Simulation summary

PET-OMat-S (machine-learned potential) predicts that the (110) surface of VTaC2 [P4/mmm] (4.4 Å film) has an E_surf of 1.37 J m-2.

DFT (PBEsol) gives the (110) surface plane of cubic MgO [F-43m, No. 216] (6.5 Å film) (remark: doubtful: it includes the strain energy of another functional's geometry) an E_surf of 1.37 J m-2. Measurements on MgO (Fm-3m) find a surface energy of 1.2 J/m² (experimental).